{"compound": "tetragonal PdPt4Fe", "space_group": "P4/mmm, #123", "method": "MACE-MPA-0 (machine-learned potential)", "volume [Å³/atom]": 15.1}
{"compound": "hexagonal SnPtLu", "space_group": "P-62m, #189", "method": "vdW-DF2", "remark": "doubtful: it includes the strain energy of another functional's geometry", "formation energy [eV/atom]": -0.80}
{"compound": "orthorhombic RuMn5Nb6", "space_group": "Immm, #71", "system": "(001) surface plane, 6.5 Å thick film", "method": "r2SCAN", "net magnetic moment [μB/atom]": 0.66}
{"compound": "hexagonal Pt5Sr", "space_group": "P6/mmm, #191", "system": "neutral vacancy on the platinum sublattice (VPt) (8-fold site), Sr-rich limit, 36-atom supercell", "method": "HSE06", "remark": "doubtful: it includes the strain energy of another functional's geometry", "formation energy [eV]": 1.43}
{"compound": "Rh2O3", "space_group": "Pbcn", "system": "(100) surface, 14.5 Å film", "method": "HSE06", "computed smallest direct gap [eV]": 2.200, "experimental value": "bulk Rh2O3 (III, Pbca): band gap 1.2 eV"}
{"compound": "monoclinic FeTi5N6", "space_group": "C2/m, #12", "system": "neutral vacancy on the nitrogen sublattice (VN) (site 2 of 2), 36 atoms per supercell", "method": "r²SCAN+rVV10", "remark": "not the ground state", "density of states within about 0.4 eV of the Fermi level [states/eV per atom]": 0.397, "spin polarisation near the Fermi level [%]": -13.45, "net spin moment of the cell [μB]": 11.66, "largest spin moment on one atom [μB]": 3.389}
{"compound": "orthorhombic PtTaSe5", "space_group": "Cmcm, #63", "system": "ultrathin sheet, 1-layer", "method": "PET-OMat-S (machine-learned potential)", "remark": "doubtful: it includes the strain energy of another functional's geometry", "formation energy [eV/atom]": -0.53}
{"compound": "TiMoAlC", "space_group": "P63mc", "system": "neutral C-on-Al antisite, 32-atom cell, from the pure elements", "method": "PBEsol", "formation energy [eV]": 4.27}
{"compound": "WMoSeTe3", "system": "neutral W vacancy in a sheet, 36-atom cell, from the pure elements", "method": "PBEsol", "formation energy [eV]": 3.81}
{"compound": "Na2AgCl3", "space_group": "Immm", "system": "(010) surface, 11.1 Å film", "method": "mBEEF", "ionization energy [eV]": 6.12}
{"compound": "InAlS2", "space_group": "I4/mcm", "method": "PET-MAD-S 1.6 (machine-learned potential)", "lowest optical phonon at the zone centre (negative if imaginary) [cm⁻¹]": 22.95}
{"compound": "monoclinic V2SrO6", "space_group": "C2/m, #12", "system": "potassium substituting for strontium (K_Sr), sublattice concentration 1/6", "method": "DD-PBE0", "computed widest gap near the Fermi level [eV]": 3.262, "net spin moment of the cell [μB]": 1, "largest spin moment on one atom [μB]": 0.242}